Relaxed structures from a DFT study of an ordered monolayer of the carboxylic acid C7H6O2 (R-COOH → RCOO* + ½ H2, R = phenyl) on bare Pt(111)

They can include metastable forms, forms that only their symmetry keeps from distorting, and reference structures, such as a clean host or a free molecule. Many lattices were held, and may come from another functional. Learned potentials proposed many of the starting structures, and made any amorphous part.

A slab (14 C, 10 H, 4 O and 24 Pt atoms), relaxed in rev-vdW-DF2 with the first 12 atoms held:
52
Lattice="-8.3268 0 0 0 -4.8075 0 0 0 30" pbc="T T F"
Pt -5.551 -3.205 1
Pt -2.776 -3.205 1
Pt 0 -3.205 1
Pt -6.939 -0.801 1
Pt -4.163 -0.801 1
Pt -1.388 -0.801 1
Pt -6.939 -4.006 3.266
Pt -4.163 -4.006 3.266
Pt -1.388 -4.006 3.266
Pt -5.551 -1.603 3.266
Pt -2.776 -1.603 3.266
Pt 0 -1.603 3.266
Pt -5.514 -4.716 5.521
Pt -0.024 -4.698 5.521
Pt -6.977 -2.313 5.523
Pt -4.139 -2.295 5.522
Pt -2.76 -4.683 5.636
Pt -1.403 -2.28 5.64
Pt -5.567 -2.864 7.771
Pt -6.918 -0.46 7.772
Pt -8.294 -2.832 7.908
Pt -2.785 -2.753 7.943
Pt -4.187 -0.426 7.901
Pt -1.371 -0.351 7.937
O -8.207 -3.107 10.004
O -3.114 -2.665 10.031
O -4.293 -0.695 9.991
O -1.069 -0.264 10.022
C -0.396 -4.13 10.575
C -3.8 -1.725 10.57
C -4.043 -1.826 12.037
C -0.212 -4.226 12.051
H -5.388 -0.136 12.091
H -7.216 -2.521 12.17
H -1.47 -1.157 12.221
H -2.773 -3.55 12.268
C -7.743 -3.294 12.733
C -4.881 -0.904 12.68
C -3.397 -2.821 12.784
C -0.882 -0.419 12.767
C -7.657 -3.348 14.123
C -5.039 -0.964 14.063
C -3.545 -2.864 14.168
C -0.807 -0.456 14.157
H -7.045 -2.614 14.649
H -5.688 -0.239 14.557
H -3.026 -3.636 14.739
H -1.349 -1.232 14.702
C -0.036 -4.319 14.838
C -4.361 -1.93 14.81
H -8.306 -4.343 15.93
H -4.478 -1.962 15.898

A slab (14 C, 10 H, 4 O and 24 Pt atoms), relaxed in rev-vdW-DF2 with the first 12 atoms held:
52
Lattice="-1.3878 7.2112 0 -5.5512 0 0 0 0 30" pbc="T T F"
Pt -5.551 1.603 1
Pt -2.776 1.603 1
Pt -4.163 4.006 1
Pt -1.388 4.006 1
Pt -5.551 6.41 1
Pt -2.776 6.41 1
Pt -4.163 0.801 3.266
Pt -1.388 0.801 3.266
Pt -5.551 3.205 3.266
Pt -2.776 3.205 3.266
Pt -4.163 5.609 3.266
Pt -1.388 5.609 3.266
Pt -5.53 4.75 5.521
Pt -6.927 7.164 5.507
Pt -4.138 7.183 5.521
Pt -4.124 2.379 5.564
Pt -1.381 2.379 5.575
Pt -2.755 4.786 5.655
Pt -5.486 1.468 7.784
Pt -5.509 6.31 7.766
Pt -2.723 1.465 7.891
Pt -4.124 3.891 7.908
Pt -1.315 3.876 7.912
Pt -2.716 6.29 7.918
O -2.709 1.248 9.996
O -4.35 3.926 9.992
O -1.096 3.884 10.001
O -2.732 6.611 10.014
C -2.022 0.333 10.57
C -5.497 3.922 10.562
C -5.487 3.964 12.05
C -2.009 0.361 12.059
H -3.482 4.736 12.143
H -3.946 1.305 12.197
H -1.937 3.198 12.225
H -1.456 6.635 12.203
C -4.347 4.417 12.725
C -3.099 0.9 12.757
C -1.063 3.552 12.77
C -2.291 7.069 12.759
C -3.088 0.919 14.15
C -4.344 4.467 14.117
C -1.043 3.586 14.163
C -2.274 7.12 14.152
H -3.467 4.845 14.639
H -3.941 1.338 14.688
H -1.913 3.245 14.722
H -1.409 6.729 14.692
C -1.979 0.431 14.848
C -5.464 4.049 14.839
H -1.967 0.459 15.941
H -5.455 4.086 15.932

A slab (14 C, 10 H, 4 O and 24 Pt atoms), relaxed in rev-vdW-DF2 with the first 12 atoms held:
52
Lattice="-8.3268 0 0 0 -4.8075 0 0 0 30" pbc="T T F"
Pt -5.551 -3.205 1
Pt -2.776 -3.205 1
Pt 0 -3.205 1
Pt -6.939 -0.801 1
Pt -4.163 -0.801 1
Pt -1.388 -0.801 1
Pt -6.939 -4.006 3.266
Pt -4.163 -4.006 3.266
Pt -1.388 -4.006 3.266
Pt -5.551 -1.603 3.266
Pt -2.776 -1.603 3.266
Pt 0 -1.603 3.266
Pt -1.361 -2.419 5.505
Pt -2.756 -0.033 5.514
Pt -6.899 -2.391 5.572
Pt -4.163 -2.423 5.593
Pt -8.31 -0.031 5.551
Pt -5.516 -0.009 5.568
Pt -2.667 -3.258 7.775
Pt -8.261 -3.234 7.776
Pt -5.448 -3.236 7.899
Pt -6.851 -0.832 7.89
Pt -4.038 -0.839 7.893
Pt -1.285 -0.842 7.865
O -5.72 -3.365 9.97
O -1.499 -1.075 9.969
O -3.787 -0.881 10.017
O -6.884 -0.536 9.963
C -6.381 -4.31 10.527
C -2.64 -1.086 10.545
H -1.2 -3.016 11.789
C -6.584 -4.197 11.998
C -2.614 -1.389 12.004
H -7.909 -1.084 12.079
H -5.318 -2.459 12.189
H -4.012 -4.636 12.496
C -1.804 -2.426 12.487
C -5.93 -3.191 12.723
C -7.396 -0.318 12.662
C -3.395 -0.637 12.886
C -1.794 -2.708 13.852
C -7.525 -0.26 14.048
C -6.055 -3.147 14.11
H -1.183 -3.53 14.224
C -3.353 -0.9 14.254
H -8.154 -0.992 14.559
H -5.536 -2.368 14.67
C -2.558 -1.941 14.737
C -6.844 -4.089 14.776
H -3.945 -0.285 14.937
H -2.531 -2.161 15.808
H -6.94 -4.05 15.865

A slab (14 C, 10 H, 4 O and 28 Pt atoms), relaxed in rev-vdW-DF2 with the first 14 atoms held:
56
Lattice="-9.7146 -2.4037 0 0 -4.8075 0 0 0 30" pbc="T T F"
Pt -6.939 -5.609 1
Pt -4.163 -5.609 1
Pt -8.327 -3.205 1
Pt -5.551 -3.205 1
Pt -2.776 -3.205 1
Pt 0 -3.205 1
Pt -1.388 -0.801 1
Pt -8.327 -6.41 3.266
Pt -6.939 -4.006 3.266
Pt -4.163 -4.006 3.266
Pt -1.388 -4.006 3.266
Pt -5.551 -1.603 3.266
Pt -2.776 -1.603 3.266
Pt 0 -1.603 3.266
Pt -9.698 -7.196 5.531
Pt -5.574 -4.789 5.53
Pt -2.779 -4.802 5.489
Pt -4.194 -2.405 5.528
Pt -1.363 -2.409 5.53
Pt -8.322 -4.779 5.637
Pt -6.948 -2.375 5.639
Pt -4.133 -5.584 7.777
Pt -2.789 -3.178 7.8
Pt -1.443 -0.775 7.776
Pt -6.919 -5.538 7.927
Pt -5.528 -3.169 7.893
Pt -0.05 -3.168 7.888
Pt -8.372 -3.135 7.927
O -6.655 -5.382 10.015
O -5.444 -3.433 9.977
O -0.124 -3.426 9.97
O -8.642 -2.98 10.016
C -9.342 -6.857 10.551
C -5.956 -4.454 10.556
C -9.615 -6.97 12.011
C -5.712 -4.565 12.021
H -1.302 -2.926 12.028
H -4.318 -2.917 12.068
H -7.039 -6.245 12.255
H -8.286 -3.838 12.272
C -0.795 -3.682 12.631
C -4.837 -3.674 12.66
C -6.383 -5.543 12.768
C -8.959 -3.141 12.771
C -4.659 -3.755 14.04
C -1.01 -3.77 14.005
C -6.214 -5.606 14.149
C -9.165 -3.212 14.146
H -1.692 -3.07 14.49
H -3.994 -3.048 14.54
H -6.75 -6.367 14.721
H -8.641 -3.973 14.729
C -5.352 -4.71 14.788
C -0.334 -4.727 14.766
H -0.498 -4.782 15.845
H -5.219 -4.758 15.872

A slab (14 C, 10 H, 4 O and 28 Pt atoms), relaxed in rev-vdW-DF2 with the first 14 atoms held:
56
Lattice="-5.5512 -4.8075 0 1.3878 -7.2112 0 0 0 30" pbc="T T F"
Pt -4.163 -10.416 1
Pt -2.776 -8.012 1
Pt 0 -8.012 1
Pt -4.163 -5.609 1
Pt -1.388 -5.609 1
Pt -2.776 -3.205 1
Pt 0 -3.205 1
Pt -4.163 -8.814 3.266
Pt -1.388 -8.814 3.266
Pt -2.776 -6.41 3.266
Pt 0 -6.41 3.266
Pt -4.163 -4.006 3.266
Pt -1.388 -4.006 3.266
Pt 0 -1.603 3.266
Pt -4.122 -7.249 5.515
Pt -5.513 -4.814 5.527
Pt -2.725 -4.814 5.502
Pt -1.345 -2.399 5.542
Pt -2.77 -9.62 5.643
Pt -1.354 -7.248 5.581
Pt 0.015 -4.858 5.594
Pt -4.052 -5.676 7.741
Pt -2.64 -3.286 7.83
Pt 0.115 -3.268 7.827
Pt -2.678 -8.093 7.941
Pt 0.129 -8.106 7.871
Pt -1.279 -5.652 7.88
Pt -4.007 -10.494 7.951
O -4.089 -10.811 10.044
O 0.339 -8.004 9.965
O -2.785 -7.679 10.016
O -1.615 -5.707 9.961
C -2.304 -6.617 10.544
C 0.919 -7.035 10.573
C -2.55 -6.409 11.997
H -3.945 -8.045 12.141
C 0.922 -7.118 12.061
H -1.224 -4.71 12.116
H -1.785 -1.615 12.1
H -3.299 -10.248 12.298
C 0.152 -8.1 12.705
C -3.416 -7.264 12.692
C -1.889 -5.372 12.675
C -3.911 -10.989 12.817
C -2.063 -5.223 14.047
C 0.071 -8.114 14.095
C -3.592 -7.102 14.065
C -3.991 -11.016 14.207
H -0.55 -8.864 14.593
H -4.275 -7.762 14.606
H -1.533 -4.429 14.578
C -2.909 -6.091 14.745
H -3.427 -10.288 14.796
C 0.768 -7.165 14.847
H -3.046 -5.97 15.822
H 0.697 -7.175 15.938

A slab (14 C, 10 H, 4 O and 28 Pt atoms), relaxed in rev-vdW-DF2 with the first 14 atoms held:
56
Lattice="-9.7146 -2.4037 0 0 -4.8075 0 0 0 30" pbc="T T F"
Pt -6.939 -5.609 1
Pt -4.163 -5.609 1
Pt -8.327 -3.205 1
Pt -5.551 -3.205 1
Pt -2.776 -3.205 1
Pt 0 -3.205 1
Pt -1.388 -0.801 1
Pt -8.327 -6.41 3.266
Pt -6.939 -4.006 3.266
Pt -4.163 -4.006 3.266
Pt -1.388 -4.006 3.266
Pt -5.551 -1.603 3.266
Pt -2.776 -1.603 3.266
Pt 0 -1.603 3.266
Pt -8.362 -4.814 5.53
Pt -5.551 -4.784 5.516
Pt -0.015 -4.792 5.525
Pt -6.919 -2.402 5.526
Pt -4.153 -2.391 5.528
Pt -2.755 -4.779 5.58
Pt -1.411 -2.38 5.661
Pt -6.954 -5.566 7.797
Pt -4.2 -5.566 7.783
Pt -8.316 -3.176 7.772
Pt -9.701 -5.574 7.897
Pt -5.59 -3.157 7.854
Pt -2.826 -3.135 7.944
Pt -1.398 -0.738 7.925
O -5.462 -3.205 9.949
O -9.607 -5.857 9.973
O -1.096 -0.602 10.005
O -3.172 -3.197 10.056
C -0.382 -4.493 10.541
C -4.343 -3.24 10.573
H -8.292 -5.491 11.987
C -0.077 -4.641 11.991
H -6.607 -3.359 12.051
C -4.447 -3.361 12.056
H -1.516 -1.409 12.259
H -2.318 -3.4 12.35
C -8.831 -6.22 12.596
C -5.708 -3.427 12.668
C -3.289 -3.438 12.839
C -0.77 -0.785 12.752
C -8.581 -6.343 13.961
C -5.798 -3.571 14.051
C -0.523 -0.893 14.118
C -3.386 -3.586 14.222
H -7.823 -5.712 14.43
H -6.781 -3.609 14.523
C -9.29 -2.468 14.725
H -1.077 -1.623 14.712
C -4.641 -3.654 14.83
H -2.478 -3.669 14.822
H -9.098 -2.552 15.799
H -4.719 -3.773 15.913

A slab (7 C, 5 H, 2 O and 16 Pt atoms), relaxed in rev-vdW-DF2 with the first 8 atoms held:
30
Lattice="-5.5512 0 0 0 -4.8075 0 0 0 30" pbc="T T F"
Pt -2.776 -3.205 1
Pt 0 -3.205 1
Pt -4.163 -0.801 1
Pt -1.388 -0.801 1
Pt -4.163 -4.006 3.266
Pt -1.388 -4.006 3.266
Pt -2.776 -1.603 3.266
Pt 0 -1.603 3.266
Pt -1.334 -2.452 5.524
Pt -4.121 -2.44 5.551
Pt -2.745 -0.069 5.555
Pt -5.492 -0.01 5.591
Pt -2.615 -3.326 7.817
Pt -1.26 -0.919 7.818
Pt -5.415 -3.341 7.914
Pt -3.994 -0.933 7.91
O -5.422 -3.026 10.008
O -4.149 -1.116 10.005
C -4.846 -2.031 10.569
C -5.023 -1.902 12.044
H -1.112 -3.301 12.108
H -3.425 -0.467 12.249
C -0.486 -2.623 12.692
C -4.202 -1.028 12.772
C -0.684 -2.456 14.061
C -4.396 -0.881 14.144
H -1.484 -3.005 14.564
H -3.758 -0.198 14.711
C -5.415 -1.589 14.789
H -0.021 -1.46 15.862

A slab (7 C, 5 H, 2 O and 16 Pt atoms), relaxed in rev-vdW-DF2 with the first 8 atoms held:
30
Lattice="2.7756 4.8075 0 -2.7756 4.8075 0 0 0 30" pbc="T T F"
Pt 0 1.603 1
Pt -1.388 4.006 1
Pt 1.388 4.006 1
Pt 0 6.41 1
Pt 0 3.205 3.266
Pt -1.388 5.609 3.266
Pt 1.388 5.609 3.266
Pt 0 8.012 3.266
Pt -1.385 2.448 5.536
Pt 1.382 2.445 5.534
Pt 0 4.845 5.538
Pt -0.001 0.013 5.606
Pt -0.004 1.735 7.821
Pt 0 6.544 7.81
Pt 1.391 4.144 7.91
Pt -1.397 4.152 7.913
O 1.151 4.027 10.005
O -1.145 4.084 10.017
C 0.005 4.014 10.576
C 0.013 3.886 12.059
H -0.851 7.691 12.088
H -1.896 4.863 12.303
C 1.096 3.258 12.693
C -1.061 4.377 12.813
C 1.092 3.111 14.079
C -1.044 4.249 14.201
H -0.849 7.412 14.569
C 0.026 3.609 14.834
H -1.874 4.647 14.789
H 0.03 3.499 15.921

A slab (7 C, 5 H, 2 O and 16 Pt atoms), relaxed in rev-vdW-DF2 with the first 8 atoms held:
30
Lattice="-5.5512 0 0 0 -4.8075 0 0 0 30" pbc="T T F"
Pt -2.776 -3.205 1
Pt 0 -3.205 1
Pt -4.163 -0.801 1
Pt -1.388 -0.801 1
Pt -4.163 -4.006 3.266
Pt -1.388 -4.006 3.266
Pt -2.776 -1.603 3.266
Pt 0 -1.603 3.266
Pt -4.157 -2.449 5.54
Pt -2.778 -0.014 5.538
Pt -0.018 -0.033 5.527
Pt -1.407 -2.402 5.601
Pt -5.545 -3.271 7.823
Pt -4.196 -0.874 7.797
Pt -2.797 -3.278 7.904
Pt -1.393 -0.872 7.905
O -2.783 -3.534 9.998
O -1.483 -0.62 9.998
C -2.193 -4.522 10.562
C -2.372 -4.651 12.035
H -3.987 -3.22 12.1
H -0.801 -1.307 12.242
C -3.376 -3.915 12.682
C -1.572 -0.737 12.763
C -3.587 -4.087 14.048
C -1.78 -0.892 14.132
H -4.378 -3.524 14.55
H -1.162 -1.593 14.698
C -2.792 -0.171 14.774
H -2.962 -0.307 15.845
